Relaxed structures from a DFT study of these cases:
- tricarbonyl(trimethylenemethane)ruthenium adsorbed on a full inhibitor layer of butanal (bound by butanal → C4H7O* + ½ H2; 5.4 per nm²) on bare Pt(111)
- the reaction Ru(tmm)(CO)3 → C7H5O3Ru* + H* (by C-H scission; Ru(tmm)(CO)3 = tricarbonyl(trimethylenemethane)ruthenium) at a full inhibitor layer of butanal (bound by butanal → C4H7O* + ½ H2; 5.4 per nm²) on bare Pt(111)
- the reaction [C4H7O]* + Ru(tmm)(CO)3 → [C4H7O]Ru(tmm)(CO)2* + CO (Ru(tmm)(CO)3 = tricarbonyl(trimethylenemethane)ruthenium) at a full inhibitor layer of butanal (bound by butanal → C4H7O* + ½ H2; 5.4 per nm²) on bare Pt(111)
- tricarbonyl(trimethylenemethane)ruthenium adsorbed on a full inhibitor layer of butanal (bound by butanal → C4H7O* + ½ H2; 5.4 per nm²), less one molecule per cell, on bare Pt(111)
- the reaction Ru(tmm)(CO)3 → C7H5O3Ru* + H* (by C-H scission; Ru(tmm)(CO)3 = tricarbonyl(trimethylenemethane)ruthenium) at a full inhibitor layer of butanal (bound by butanal → C4H7O* + ½ H2; 5.4 per nm²), less one molecule per cell, on bare Pt(111)
- the reaction Ru(tmm)(CO)3 → Ru(tmm)(CO)2* + CO* (Ru(tmm)(CO)3 = tricarbonyl(trimethylenemethane)ruthenium) at a full inhibitor layer of butanal (bound by butanal → C4H7O* + ½ H2; 5.4 per nm²), less one molecule per cell, on bare Pt(111)
- the reaction [C4H7O]* + Ru(tmm)(CO)3 → [C4H7O]Ru(tmm)(CO)2* + CO (Ru(tmm)(CO)3 = tricarbonyl(trimethylenemethane)ruthenium) at a full inhibitor layer of butanal (bound by butanal → C4H7O* + ½ H2; 5.4 per nm²), less one molecule per cell, on bare Pt(111)

They can include metastable forms and reference structures, such as a clean host or a free molecule. Learned potentials proposed many of the starting structures, and made any amorphous part.

A slab (C39H62O11Pt100Ru), relaxed in r2SCAN+rVV10 with the first 50 atoms held:
213
Lattice="13.878 0 0 -6.939 12.0187 0 0 0 30" pbc="T T F"
Pt 0 1.602 6
Pt 2.776 1.602 6
Pt 5.551 1.602 6
Pt 8.327 1.602 6
Pt 11.102 1.602 6
Pt -1.388 4.006 6
Pt 1.388 4.006 6
Pt 4.163 4.006 6
Pt 6.939 4.006 6
Pt 9.715 4.006 6
Pt -2.776 6.41 6
Pt 0 6.41 6
Pt 2.776 6.41 6
Pt 5.551 6.41 6
Pt 8.327 6.41 6
Pt -4.163 8.814 6
Pt -1.388 8.814 6
Pt 1.388 8.814 6
Pt 4.163 8.814 6
Pt 6.939 8.814 6
Pt -5.551 11.217 6
Pt -2.776 11.217 6
Pt 0 11.217 6
Pt 2.776 11.217 6
Pt 5.551 11.217 6
Pt 1.388 0.801 8.266
Pt 4.163 0.801 8.266
Pt 6.939 0.801 8.266
Pt 9.715 0.801 8.266
Pt 12.49 0.801 8.266
Pt 0 3.205 8.266
Pt 2.776 3.205 8.266
Pt 5.551 3.205 8.266
Pt 8.327 3.205 8.266
Pt 11.102 3.205 8.266
Pt -1.388 5.609 8.266
Pt 1.388 5.609 8.266
Pt 4.163 5.609 8.266
Pt 6.939 5.609 8.266
Pt 9.715 5.609 8.266
Pt -2.776 8.012 8.266
Pt 0 8.012 8.266
Pt 2.776 8.012 8.266
Pt 5.551 8.012 8.266
Pt 8.327 8.012 8.266
Pt -4.163 10.416 8.266
Pt -1.388 10.416 8.266
Pt 1.388 10.416 8.266
Pt 4.163 10.416 8.266
Pt 6.939 10.416 8.266
Pt 2.796 0.006 10.512
Pt 5.577 0.009 10.525
Pt 8.377 0.017 10.494
Pt 11.15 0.012 10.532
Pt -1.367 2.368 10.509
Pt 1.43 2.434 10.511
Pt 4.228 2.411 10.525
Pt 6.986 2.403 10.506
Pt -2.741 4.773 10.491
Pt 0.055 4.804 10.517
Pt 2.794 4.809 10.539
Pt 5.589 4.831 10.521
Pt 8.395 4.789 10.515
Pt -4.129 7.226 10.519
Pt -1.357 7.193 10.521
Pt 1.45 7.237 10.536
Pt 6.951 7.209 10.515
Pt -2.74 9.619 10.515
Pt 0.035 9.579 10.545
Pt 2.794 9.604 10.538
Pt 5.582 9.614 10.494
Pt -6.876 11.994 10.536
Pt 9.758 2.391 10.645
Pt 4.216 7.202 10.554
Pt -5.494 9.624 10.577
Pt 0.1 1.601 12.748
Pt 2.868 1.663 12.749
Pt -1.25 3.979 12.731
Pt 7.011 4.054 12.744
Pt 8.355 6.441 12.731
Pt 0.114 11.232 12.722
Pt 4.236 4.042 12.786
Pt -2.612 6.357 12.766
Pt 0.128 6.423 12.771
Pt 2.864 6.438 12.804
Pt -1.28 8.85 12.809
Pt 4.253 8.84 12.805
Pt 7.014 8.842 12.785
Pt 2.875 11.221 12.767
Pt 5.643 11.198 12.799
Pt -2.668 11.27 12.777
Pt 5.655 1.648 12.9
Pt 8.467 1.646 12.868
Pt -4.07 8.786 12.895
Pt 11.241 1.596 13.042
Pt 1.488 4.02 13.028
Pt 9.797 4.06 12.969
Pt 5.616 6.428 13.036
Pt -5.446 11.253 12.978
Pt 1.488 8.838 13.065
C 6.276 1.683 14.74
C -3.417 8.633 14.729
C 10.09 4.724 14.781
C -4.847 11.541 14.827
O -3.041 5.694 14.939
O -2.209 8.707 14.946
O 7.484 1.56 14.977
C 11.487 1.626 15.004
C 1.431 3.871 15.011
C 5.874 6.318 14.998
C 1.386 8.887 15.046
H -0.252 10.277 15.03
O -3.659 11.41 15.096
H -0.21 5.232 15.169
H 9.684 0.597 15.391
H 0.592 0.822 15.503
H 4.4 2.373 15.459
O 12.188 2.447 15.543
O 6.98 6.322 15.483
H 3.933 7.003 15.517
H 4.173 11.625 15.509
O 2.003 2.975 15.578
H 4.14 5.277 15.589
H 8.999 7.422 15.58
C 0.678 4.956 15.749
H 1.334 5.838 15.717
O 1.956 8.064 15.715
H -5.22 9.104 15.726
C 0.573 9.995 15.693
H 1.237 10.868 15.728
C 10.706 0.588 15.787
H 9.276 3.043 15.807
H 8.335 4.503 15.833
C -4.405 8.378 15.826
C 5.284 1.864 15.851
C 9.36 4.123 15.946
C 4.629 6.227 15.851
H 7.247 11.169 15.91
C -5.849 11.939 15.882
H 4.943 0.853 16.109
H 6.211 3.574 16.749
H -1.752 10.815 16.936
H -0.489 8.675 17
H 2.567 0.861 17.099
C 5.858 2.586 17.065
C 0.045 9.625 17.076
C 1.725 0.181 17.244
H -0.411 3.768 17.155
C 0.299 4.597 17.181
C -3.821 8.359 17.229
C 10.709 0.81 17.296
C 9.927 4.505 17.308
H 10.08 5.584 17.338
H -1.18 6.167 17.321
C 4.913 6.33 17.346
H -3.005 7.632 17.266
H 6.739 2.052 17.431
H 10.918 4.054 17.424
O 5.423 9.874 17.361
H 8.636 0.269 17.522
H 10.562 1.871 17.503
H 5.533 7.211 17.524
H -3.379 9.332 17.458
C -0.896 10.698 17.605
H -4.801 11.268 17.647
H 11.689 0.554 17.706
H 1.182 4.242 17.721
H 5.511 5.474 17.669
H -0.397 11.668 17.683
H 0.308 1.712 17.804
H 3.917 3.221 17.791
H 0.882 9.464 17.762
H 2.807 10.942 17.782
H 2.979 5.555 17.943
C -0.314 5.801 17.88
H 0.407 6.62 17.948
H 3.059 7.313 17.888
C 2.665 12.014 17.949
H 8.495 7.061 17.997
C 3.622 6.414 18.148
C 0.737 0.799 18.221
C 4.816 2.722 18.165
C 8.971 8.016 18.236
H 8.187 8.776 18.22
H 8.026 4.575 18.347
H 8.82 3.003 18.43
C 8.998 4.082 18.438
H 13.793 0.117 18.451
H 4.514 1.739 18.537
C 5.581 9.737 18.488
H -1.276 10.438 18.596
H -0.645 5.552 18.891
H 9.543 0.17 19.026
H 5.2 3.299 19.008
H 1.226 1.052 19.164
H 3.823 6.428 19.221
H -4.515 7.959 19.253
H 9.416 4.345 19.411
H 2.965 9.791 20.071
O 6.479 6.529 20.337
C 6.218 7.643 20.325
H 4.256 11.909 20.279
Ru 5.789 9.509 20.375
C 7.594 10.124 20.516
O -5.222 10.532 20.634
C 3.599 9.368 20.841
C 4.851 11.427 21.042
H 3.295 8.406 21.232
H 12.467 0.05 21.593
C 4.35 10.249 21.681
C 5.279 9.603 22.556
H 5.012 8.645 22.984
H 5.956 10.214 23.14

A slab (C32H56O8Pt100), relaxed in r2SCAN+rVV10 with the first 50 atoms held:
196
Lattice="13.878 0 0 -6.939 12.0187 0 0 0 27.5" pbc="T T F"
Pt 0 1.602 6
Pt 2.776 1.602 6
Pt 5.551 1.602 6
Pt 8.327 1.602 6
Pt 11.102 1.602 6
Pt -1.388 4.006 6
Pt 1.388 4.006 6
Pt 4.163 4.006 6
Pt 6.939 4.006 6
Pt 9.715 4.006 6
Pt -2.776 6.41 6
Pt 0 6.41 6
Pt 2.776 6.41 6
Pt 5.551 6.41 6
Pt 8.327 6.41 6
Pt -4.163 8.814 6
Pt -1.388 8.814 6
Pt 1.388 8.814 6
Pt 4.163 8.814 6
Pt 6.939 8.814 6
Pt -5.551 11.217 6
Pt -2.776 11.217 6
Pt 0 11.217 6
Pt 2.776 11.217 6
Pt 5.551 11.217 6
Pt 1.388 0.801 8.266
Pt 4.163 0.801 8.266
Pt 6.939 0.801 8.266
Pt 9.715 0.801 8.266
Pt 12.49 0.801 8.266
Pt 0 3.205 8.266
Pt 2.776 3.205 8.266
Pt 5.551 3.205 8.266
Pt 8.327 3.205 8.266
Pt 11.102 3.205 8.266
Pt -1.388 5.609 8.266
Pt 1.388 5.609 8.266
Pt 4.163 5.609 8.266
Pt 6.939 5.609 8.266
Pt 9.715 5.609 8.266
Pt -2.776 8.012 8.266
Pt 0 8.012 8.266
Pt 2.776 8.012 8.266
Pt 5.551 8.012 8.266
Pt 8.327 8.012 8.266
Pt -4.163 10.416 8.266
Pt -1.388 10.416 8.266
Pt 1.388 10.416 8.266
Pt 4.163 10.416 8.266
Pt 6.939 10.416 8.266
Pt 2.797 0.007 10.51
Pt 5.571 0.005 10.536
Pt 8.374 0.016 10.493
Pt 11.15 0.011 10.529
Pt 1.426 2.434 10.507
Pt 4.23 2.412 10.523
Pt 6.987 2.402 10.505
Pt 12.507 2.368 10.511
Pt -2.742 4.775 10.49
Pt 0.054 4.804 10.516
Pt 2.795 4.808 10.538
Pt 5.59 4.831 10.521
Pt 8.396 4.79 10.516
Pt -4.127 7.227 10.52
Pt -1.357 7.194 10.522
Pt 1.449 7.236 10.535
Pt 6.953 7.209 10.515
Pt -2.739 9.62 10.522
Pt 2.793 9.604 10.536
Pt 5.584 9.612 10.493
Pt -6.874 11.992 10.535
Pt 9.755 2.39 10.645
Pt 4.217 7.202 10.553
Pt -5.489 9.622 10.581
Pt 0.032 9.578 10.55
Pt 0.091 1.599 12.747
Pt 2.865 1.673 12.74
Pt -1.254 3.98 12.731
Pt 7.014 4.058 12.743
Pt 8.357 6.442 12.734
Pt 0.119 11.234 12.727
Pt 4.237 4.048 12.786
Pt -2.613 6.357 12.767
Pt 0.126 6.418 12.77
Pt 2.864 6.437 12.802
Pt 4.255 8.839 12.803
Pt 7.015 8.841 12.786
Pt -1.276 8.852 12.817
Pt 2.874 11.219 12.763
Pt 5.643 11.198 12.795
Pt -2.663 11.286 12.794
Pt 8.469 1.647 12.87
Pt 5.661 1.657 12.899
Pt -4.066 8.778 12.906
Pt 11.231 1.595 13.044
Pt 1.485 4.018 13.019
Pt 9.799 4.063 12.972
Pt 5.618 6.431 13.035
Pt -5.446 11.252 12.969
Pt 1.49 8.834 13.058
C 6.286 1.703 14.737
C -3.387 8.626 14.731
C 10.101 4.713 14.787
C -4.782 11.531 14.787
O -2.172 8.706 14.927
O 7.493 1.569 14.973
C 11.485 1.576 15.004
C 1.44 3.822 14.999
O -3.04 5.69 14.952
C 5.893 6.342 14.995
C 1.388 8.854 15.037
O -3.572 11.426 15.001
H -0.183 10.315 15.063
H -0.263 5.085 15.218
H 3.909 11.578 15.234
H 4.393 2.36 15.444
O 2.031 2.923 15.542
O 7.005 6.33 15.468
H 3.911 6.97 15.465
H 0.648 0.738 15.583
O 12.188 2.386 15.556
H 9.021 7.446 15.624
H 9.662 0.757 15.68
H 4.227 5.275 15.699
H 1.263 5.791 15.688
O 1.902 7.982 15.69
C 0.647 9.999 15.705
H 1.348 10.844 15.718
C 10.727 0.508 15.774
C 5.299 1.903 15.848
H 9.284 3.009 15.761
C 0.666 4.872 15.761
H -5.143 9.138 15.781
C 9.399 4.077 15.95
H 8.381 4.489 15.899
C 4.656 6.276 15.862
C -4.348 8.388 15.857
C -5.731 11.87 15.908
H 7.401 11.064 15.959
H 5.003 0.894 16.163
H 6.151 3.697 16.661
C 5.857 2.704 17.02
H -0.445 8.741 17.049
H -1.586 10.942 17.035
H 2.633 0.902 17.095
C 0.148 9.657 17.104
C 1.91 0.096 17.238
C 11.15 0.378 17.229
H -0.278 3.634 17.231
C 0.377 4.508 17.212
C -3.722 8.353 17.242
H 12.211 0.119 17.265
H 11.049 3.954 17.315
C 10.034 4.363 17.305
C 4.942 6.537 17.337
H -2.967 7.562 17.268
H 6.769 2.229 17.39
H 10.131 5.442 17.439
H -1.179 5.999 17.397
H 5.436 7.51 17.434
H -3.19 9.289 17.43
H 3.457 10.371 17.441
H -4.459 11.225 17.521
H 11.057 1.346 17.729
H 1.305 4.219 17.713
H 5.658 5.797 17.707
C -0.702 10.79 17.661
H -0.145 11.732 17.686
H 3.893 3.255 17.751
H 2.969 7.283 17.833
H 0.999 9.448 17.759
C -0.275 5.685 17.925
C 3.384 11.339 17.946
H 0.402 6.542 17.958
H 2.327 11.619 17.969
H 0.357 1.359 18.064
C 4.824 2.826 18.131
H 3.157 5.549 18.069
H 8.537 7.196 18.108
C 3.665 6.511 18.165
C 0.932 0.472 18.341
H 9.094 2.686 18.317
C 9.091 8.118 18.305
H 8.364 8.936 18.317
C 9.206 3.768 18.435
H 4.587 1.844 18.548
H 8.202 4.201 18.455
H -6.713 11.681 18.542
H -1.042 10.573 18.676
H 5.184 3.459 18.944
H -0.553 5.429 18.95
H 3.715 11.205 18.977
H 3.879 6.67 19.224
H 1.459 0.69 19.272
H -4.348 8.045 19.301
H 9.671 3.951 19.406

A slab (C32H56O8Pt100), relaxed in r2SCAN+rVV10 with the first 50 atoms held:
196
Lattice="13.878 0 0 -6.939 12.0187 0 0 0 27.5" pbc="T T F"
Pt 0 1.602 6
Pt 2.776 1.602 6
Pt 5.551 1.602 6
Pt 8.327 1.602 6
Pt 11.102 1.602 6
Pt -1.388 4.006 6
Pt 1.388 4.006 6
Pt 4.163 4.006 6
Pt 6.939 4.006 6
Pt 9.715 4.006 6
Pt -2.776 6.41 6
Pt 0 6.41 6
Pt 2.776 6.41 6
Pt 5.551 6.41 6
Pt 8.327 6.41 6
Pt -4.163 8.814 6
Pt -1.388 8.814 6
Pt 1.388 8.814 6
Pt 4.163 8.814 6
Pt 6.939 8.814 6
Pt -5.551 11.217 6
Pt -2.776 11.217 6
Pt 0 11.217 6
Pt 2.776 11.217 6
Pt 5.551 11.217 6
Pt 1.388 0.801 8.266
Pt 4.163 0.801 8.266
Pt 6.939 0.801 8.266
Pt 9.715 0.801 8.266
Pt 12.49 0.801 8.266
Pt 0 3.205 8.266
Pt 2.776 3.205 8.266
Pt 5.551 3.205 8.266
Pt 8.327 3.205 8.266
Pt 11.102 3.205 8.266
Pt -1.388 5.609 8.266
Pt 1.388 5.609 8.266
Pt 4.163 5.609 8.266
Pt 6.939 5.609 8.266
Pt 9.715 5.609 8.266
Pt -2.776 8.012 8.266
Pt 0 8.012 8.266
Pt 2.776 8.012 8.266
Pt 5.551 8.012 8.266
Pt 8.327 8.012 8.266
Pt -4.163 10.416 8.266
Pt -1.388 10.416 8.266
Pt 1.388 10.416 8.266
Pt 4.163 10.416 8.266
Pt 6.939 10.416 8.266
Pt 8.361 0.002 10.488
Pt 11.169 0.019 10.521
Pt 1.419 2.416 10.514
Pt 4.242 2.386 10.529
Pt 6.985 2.39 10.512
Pt -2.742 4.794 10.511
Pt 2.788 4.765 10.54
Pt 5.596 4.817 10.522
Pt 8.397 4.767 10.522
Pt -4.142 7.225 10.491
Pt -1.349 7.191 10.51
Pt 1.423 7.168 10.5
Pt 4.205 7.173 10.528
Pt 6.952 7.197 10.506
Pt 0.018 9.585 10.498
Pt 2.819 9.599 10.452
Pt 5.6 9.612 10.484
Pt -6.864 12 10.529
Pt -4.123 11.994 10.506
Pt -1.377 2.396 10.569
Pt 9.76 2.37 10.627
Pt 0.028 4.779 10.643
Pt -5.477 9.615 10.586
Pt -2.726 9.587 10.617
Pt -1.376 12.009 10.564
Pt 2.869 1.614 12.724
Pt -2.702 6.397 12.733
Pt 8.345 6.372 12.727
Pt 1.535 8.797 12.734
Pt 0.12 11.164 12.735
Pt 2.864 11.154 12.716
Pt 0.075 1.566 12.763
Pt 8.453 1.604 12.84
Pt 4.246 4.007 12.774
Pt 6.997 4.029 12.772
Pt 0.099 6.345 12.85
Pt 2.853 6.394 12.786
Pt 4.241 8.801 12.757
Pt 7.007 8.796 12.772
Pt 5.655 11.151 12.785
Pt 5.661 1.605 12.947
Pt -1.321 3.975 12.887
Pt 9.783 3.995 12.941
Pt -1.244 8.798 12.916
Pt -2.676 11.196 12.855
Pt 5.598 6.418 13.002
Pt -4.098 8.714 12.988
Pt -5.447 11.206 12.952
Pt 11.207 1.46 13.086
Pt 1.495 3.951 13.07
C -0.712 8.289 14.716
C 6.395 1.533 14.75
C 10.444 4.11 14.765
C -3.973 7.988 14.808
C -4.813 11.541 14.762
O 7.631 1.505 14.891
O -2.215 4.18 14.938
C 5.64 6.761 14.941
O -0.177 7.186 14.896
C 11.369 1.073 15.034
C 1.755 3.72 15.018
O -3.267 7.001 15.012
O -3.606 11.411 15.003
H 2.667 11.822 14.983
H 4.484 4.97 15.287
H 0.571 0.758 15.44
O 6.249 7.699 15.4
H 4.85 10.49 15.41
O 2.765 3.222 15.459
H 0.103 4.999 15.49
H 8.224 9.03 15.561
C 10.395 0.097 15.685
O 12.235 1.58 15.701
H 2.667 9.418 15.717
H -1.862 9.768 15.713
H 4.844 0.628 15.817
H 8.777 4.9 15.755
C 4.854 5.832 15.845
H -0.132 9.941 15.842
C -5.777 11.944 15.841
H 4.851 2.349 15.915
H 8.928 3.169 15.861
H -0.096 3.32 15.891
C 0.626 4.147 15.921
C 9.505 4.1 15.934
C -0.944 9.199 15.889
H 7.373 11.129 15.944
C 5.517 1.481 15.959
C -4.717 8.63 15.951
H 3.975 6.417 16.154
C 4.192 10.873 16.201
H -4.111 9.489 16.261
H 9.916 0.633 16.514
C 3.212 9.778 16.598
H 6.467 4.723 16.719
H 8.363 6.827 16.781
H 2.485 1.136 17.006
H 3.738 8.928 17.036
H 4.832 11.158 17.041
C 5.671 5.396 17.06
C 8.904 7.707 17.135
C 1.807 0.293 17.169
H 7.012 0.584 17.216
H -1.661 7.628 17.15
C -0.959 8.464 17.225
C 6.263 1.38 17.285
C 10.201 4.236 17.281
C 1.083 4.437 17.346
H 10.773 5.168 17.288
H 1.771 5.289 17.333
H 2.48 10.139 17.328
H 10.93 3.428 17.383
H 0.026 8.024 17.406
H 6.818 2.306 17.463
H 6.159 6.269 17.501
H -4.024 7.354 17.546
H -4.515 11.481 17.526
H 4.22 3.895 17.635
H 1.652 3.586 17.731
H 0.108 1.457 17.843
H 7.128 8.747 17.797
H -0.693 5.566 17.859
C 4.8 4.699 18.093
C 0.752 0.653 18.206
C 8.088 8.42 18.204
H -2.353 9.798 18.211
H 4.775 0.164 18.281
H -0.765 3.868 18.321
C -0.103 4.734 18.252
C 5.311 1.101 18.44
C 9.211 4.207 18.437
H 8.477 5.013 18.354
C -1.354 9.383 18.37
H 7.049 11.814 18.425
H 4.565 1.891 18.542
H 8.663 3.261 18.462
H 4.087 5.4 18.535
H -0.659 10.221 18.464
H -5.264 9.302 18.58
H 5.401 4.275 18.9
H 1.211 0.977 19.143
H 7.889 7.765 19.055
H 0.223 4.994 19.261
H -1.365 8.847 19.321
H 5.849 1.024 19.387
H 9.723 4.319 19.395

A slab (C39H62O11Pt100Ru), relaxed in r2SCAN+rVV10 with the first 50 atoms held:
213
Lattice="13.878 0 0 -6.939 12.0187 0 0 0 30" pbc="T T F"
Pt 0 1.602 6
Pt 2.776 1.602 6
Pt 5.551 1.602 6
Pt 8.327 1.602 6
Pt 11.102 1.602 6
Pt -1.388 4.006 6
Pt 1.388 4.006 6
Pt 4.163 4.006 6
Pt 6.939 4.006 6
Pt 9.715 4.006 6
Pt -2.776 6.41 6
Pt 0 6.41 6
Pt 2.776 6.41 6
Pt 5.551 6.41 6
Pt 8.327 6.41 6
Pt -4.163 8.814 6
Pt -1.388 8.814 6
Pt 1.388 8.814 6
Pt 4.163 8.814 6
Pt 6.939 8.814 6
Pt -5.551 11.217 6
Pt -2.776 11.217 6
Pt 0 11.217 6
Pt 2.776 11.217 6
Pt 5.551 11.217 6
Pt 1.388 0.801 8.266
Pt 4.163 0.801 8.266
Pt 6.939 0.801 8.266
Pt 9.715 0.801 8.266
Pt 12.49 0.801 8.266
Pt 0 3.205 8.266
Pt 2.776 3.205 8.266
Pt 5.551 3.205 8.266
Pt 8.327 3.205 8.266
Pt 11.102 3.205 8.266
Pt -1.388 5.609 8.266
Pt 1.388 5.609 8.266
Pt 4.163 5.609 8.266
Pt 6.939 5.609 8.266
Pt 9.715 5.609 8.266
Pt -2.776 8.012 8.266
Pt 0 8.012 8.266
Pt 2.776 8.012 8.266
Pt 5.551 8.012 8.266
Pt 8.327 8.012 8.266
Pt -4.163 10.416 8.266
Pt -1.388 10.416 8.266
Pt 1.388 10.416 8.266
Pt 4.163 10.416 8.266
Pt 6.939 10.416 8.266
Pt 11.147 0.005 10.514
Pt -1.368 2.384 10.505
Pt 1.418 2.409 10.529
Pt 4.244 2.374 10.522
Pt 6.979 2.374 10.506
Pt -2.756 4.793 10.505
Pt 2.795 4.795 10.546
Pt 5.598 4.808 10.505
Pt 8.392 4.775 10.514
Pt -4.141 7.247 10.494
Pt -1.351 7.206 10.512
Pt 1.435 7.188 10.526
Pt 6.947 7.193 10.504
Pt 0.046 9.563 10.541
Pt 2.811 9.586 10.511
Pt 5.554 9.579 10.502
Pt -6.869 11.992 10.543
Pt -4.122 11.992 10.508
Pt 1.424 12.01 10.503
Pt 9.745 2.381 10.613
Pt 0.038 4.784 10.551
Pt 4.198 7.175 10.561
Pt -5.495 9.626 10.583
Pt -2.722 9.591 10.619
Pt -1.359 11.987 10.566
Pt 2.88 1.624 12.72
Pt 4.241 3.978 12.74
Pt 7.016 4.003 12.75
Pt -2.715 6.41 12.735
Pt 8.358 6.38 12.714
Pt 0.07 1.599 12.794
Pt 8.475 1.631 12.837
Pt -1.33 4.012 12.779
Pt 0.05 6.368 12.795
Pt 6.99 8.794 12.755
Pt 0.125 11.141 12.762
Pt 5.629 11.136 12.751
Pt -2.668 11.164 12.835
Pt 2.861 11.195 12.757
Pt 11.211 1.541 12.924
Pt 2.834 6.349 12.893
Pt 1.495 8.803 12.912
Pt 4.258 8.789 12.933
Pt 5.685 1.582 12.969
Pt 1.473 3.976 13.017
Pt 9.783 4.037 12.993
Pt 5.624 6.352 12.981
Pt -4.133 8.724 13.018
Pt -1.252 8.763 12.996
Pt -5.447 11.227 12.987
C 2.862 7.912 14.194
C -4.653 11.674 14.717
C 11.805 1.428 14.779
C 6.478 1.489 14.756
O -3.419 11.504 14.839
O 7.717 1.546 14.855
C 10.29 4.251 14.882
C -4.157 8.082 14.896
C -0.953 8.351 14.91
O -0.88 1.578 15.013
C 1.648 3.774 14.981
C 5.764 6.315 14.951
H 4.554 4.529 15.068
O -2.406 4.206 15.163
O -3.495 7.103 15.188
O -0.415 7.318 15.238
H -0.056 5.058 15.268
O 2.85 7.81 15.41
O 2.571 3.164 15.462
O 6.494 7.094 15.506
H 8.004 9.175 15.52
H -2.338 9.83 15.472
H 1.05 1.08 15.578
H 10.443 0.144 15.673
H 9.955 1.793 15.737
C 4.92 5.322 15.728
H 8.592 5.264 15.65
O 5.817 10.472 15.727
C 0.543 4.348 15.831
C 1.531 0.158 15.902
H 5.165 0.342 15.87
C 10.826 1.149 15.877
H 8.605 3.542 15.936
C -1.454 9.37 15.9
H -0.698 10.163 15.906
C 5.67 1.305 16.001
H 4.853 2.034 15.972
H -0.11 3.488 16.029
C 9.241 4.436 15.957
H 4.037 5.895 16.04
C -4.927 8.844 15.952
H -4.334 9.746 16.13
H -6.238 11.494 16.088
C 4.906 9.906 16.159
O 1.33 10.979 16.246
H 6.398 4.022 16.554
C 2.166 10.266 16.599
H 3.112 1.172 16.917
C 5.667 4.747 16.924
H 1.558 5.894 16.913
C 1.032 4.96 17.139
H 7.991 7.341 17.127
Ru 3.532 9.095 17.119
C 2.357 0.422 17.15
H 7.392 0.77 17.156
H -2.169 7.83 17.203
C 6.465 1.318 17.305
C 11.407 1.262 17.281
C 9.873 4.661 17.329
H 10.459 5.582 17.286
C 8.741 8.116 17.275
C -1.714 8.818 17.3
H 12.14 0.465 17.433
H 11.959 2.204 17.364
H 6.247 5.541 17.396
H 4.14 3.306 17.497
H 10.594 3.864 17.514
H -4.043 11.539 17.457
H 6.753 2.34 17.557
H 1.748 4.286 17.616
H -0.885 5.863 17.57
H -4.216 7.621 17.581
H 0.298 8.136 17.663
H -2.46 9.461 17.782
C 4.737 4.103 17.942
H 0.94 1.832 17.976
H 7.428 9.672 18.032
C -0.148 5.227 18.064
H 4.695 6.694 18.093
H 9.587 1.995 18.203
C -0.469 8.732 18.158
H -1.513 11.678 18.231
H 9.772 0.247 18.271
C 1.468 0.924 18.279
C 10.313 1.191 18.336
H -0.645 4.29 18.335
H 4.032 4.832 18.346
C 4.897 7.736 18.281
H 5.934 8.038 18.269
H -0.048 9.723 18.341
H 8.204 5.58 18.38
C 8.293 9.088 18.359
C 5.687 0.697 18.457
H 8.241 3.824 18.5
C 8.867 4.72 18.468
H 0.716 0.18 18.554
H -4.79 9.794 18.611
H 4.76 1.233 18.663
H 2.361 7.026 18.747
H 5.3 3.689 18.781
C 2.593 8.071 18.92
H 0.168 5.72 18.986
C 4.146 9.891 19.03
H -0.684 8.271 19.124
C 3.952 8.464 19.052
H 5.16 10.276 19.053
H 2.051 1.156 19.172
H 10.726 1.275 19.343
H 8.017 8.563 19.275
H 6.284 0.697 19.372
H 9.382 4.795 19.428
H 1.834 8.656 19.42
H 3.407 10.512 19.522
